DFT results

Crystal	Space group	System	Functional	Remark	Result
clean Si(001)-2×1 with a single Sn atom immediately beneath the site	-	reaction AsH3(g) → AsH2* + H* (dissociative adsorption) at the two atoms of one dimer (bare Si and bare Si), cell cross-section 2.36 nm² parallel to the surface	HSE06-D3(BJ)//r²SCAN+rVV10	r2SCAN+rVV10 missed its lab check on barriers	relative energy of the transition state (zero = separated reactants) -0.50 eV; reverse barrier 2.04 eV
hydroxyl-covered (0001) face of alpha-Al2O3 bearing 15.3 bridged OH groups per square nanometre	-	Hf atom (bonded to 4 O, and to 3 O of the surface) of intact adsorbed Hf(OMe)4, at a coverage of 0.73/nm²	HSE06 ΔSCF on r²SCAN+rVV10 geometries	its lab check passed, but had no case like this; its calibration, in a metal, may not carry over; less sure for a transition metal in a compound	Hf 4f7/2 BE (vs. E_vac of the adsorbate-free surface, one-point calibration to experiment) 20.14 eV
gaseous IrOCl4⁻	-	triplet, anion of: tetrachlorooxoiridium	ωB97X-D3(BJ)	-	ZPE correction 0.214 eV; harmonic frequency of the softest vibrational mode 79 cm⁻¹; highest harmonic frequency 981 cm⁻¹
GaSb	-	H_Sb, defect charge -2, off-center H resembling an interstitial next to a vacancy, scattering by free carriers excluded, 1e20 defects per cm³	HSE06 (partly with r²SCAN force constants) + T-matrix and Boltzmann transport	the same calculation in r2SCAN missed its lab check on dopants that give free carriers; the defect's scattering is probably a little low; from a small supercell, whose images affect the defect strongly; rough, as an atom is too loosely held to be harmonic	mean phonon-defect scattering rate τ⁻¹ at a frequency of 0.5 THz 0.98 ns⁻¹; mean phonon-defect scattering rate τ⁻¹ at a frequency of 1 THz 79 ns⁻¹; mean phonon-defect scattering rate τ⁻¹ at a frequency of 1.5 THz 130 ns⁻¹; mean phonon-defect scattering rate τ⁻¹ at a frequency of 2 THz 100 ns⁻¹; mean phonon-defect scattering rate τ⁻¹ at a frequency of 3 THz 140 ns⁻¹
GeSi3	P-4m2	Nb_Si, chemically ordered alloy, 2g lattice site, coordination shell of 2 Si and 2 Ge with mean radius 2.38 Å	DD-RSH-CAM	this method missed its lab check	upper limit of the stable charge-state range 1 e; lowest value of q among the stable charge states -1 e
adsorbed (CH3)3CN layer on N-terminated ε-phase TaN(10-11)	-	1.96 nm² of surface per periodic cell	optB88-vdW//rev-vdW-DF2	not checked against measurements	average formation energy ΔE_form per adsorbed species at 3.6 adsorbates/nm², with gaseous CH4, NH3 and H2 as references 0.58 eV
Cl in place of one Si atom 1.5 Å below the Si-terminated IrSi(011) surface	-	axes b < a < c	RPBE on rescaled rev-vdW-DF2 geometries	the same calculation in rev-vdW-DF2 missed its lab check on pure metals; metastable, as the impurity lies over 1 eV lower away from the site	incorporation energy of Cl in place of Si (Cl supplied by gaseous HCl minus ½ H2, displaced atom going to crystalline Si) 4.60 eV
the gas-phase dissociative ionization e⁻ + GaH(OiPr) → Ga(OiPr) + H⁺ + 2 e⁻	-	-	PBE0-D3(BJ)//ωB97X-D3(BJ)	not checked against measurements	minimum energy thermochemically required for the reaction at 0 K 14.68 eV
W	Im-3m	S trapped at a vacancy	RPBE on rescaled r²SCAN geometries	not checked against measurements	common logarithm of the vacancy content per matrix atom that puts half of the S in S–vacancy complexes at 100 °C -90.7; common logarithm of the vacancy content per matrix atom that puts half of the S in S–vacancy complexes at 400 °C -50.9; common logarithm of the vacancy content per matrix atom that puts half of the S in S–vacancy complexes at 800 °C -32.4
rearranged form of hydroxylated hexagonal La2O3(0001), with OH, after adsorbing 0.8 HCl per nm²	-	removal of one surface atom as H2O(g), 1.20 nm² cell	HSE06//r²SCAN+rVV10	not checked against measurements; an upper bound	E_removal (easiest site found, any ligands from the surface) 1.39 eV
an O vacancy with added N near the interface of amorphous Al2O3 on amorphous InGaZn4O7	-	1.0 Å into the amorphous InGaZn4O7 from interface 1	hybrid DFT (HSE06)	one site in one model; a metastable level; the glass itself may hold the carrier; includes a wider rearrangement of the stack; this method missed its lab check	(+2/+1) charge transition level above the VBM of amorphous InGaZn4O7 1.54 eV
SiH3N(C(CH3)(NCH3))(CH3) adsorbed on Si-terminated MnP-type RhSi(011) (axes b < a < c)	-	-	detailed balance with unit sticking on optB88-vdW//rev-vdW-DF2	the same calculation in rev-vdW-DF2 missed its lab check on binding energies; some starts fell apart, so it may be short-lived	log10(k_des/s⁻¹) at 200 °C 1.2; log10(k_des/s⁻¹) at 300 °C 4.3; log10(k_des/s⁻¹) at 400 °C 6.4